## wurtsalt ZnZrN2 (P3m1), (11-20) surface, 4.9 Å film
hybrid DFT (HSE06) results
E_vac − E_CBM: 1.91 eV

## Mg2Cd3Te5 (Cm), Sb substituting for Cd (site 1 of 3), 1 in 9
DFT (r2SCAN) results
net magnetic moment of the simulation cell (spin only): 0.995 Bohr magnetons
largest on-site spin moment: 0.301 Bohr magnetons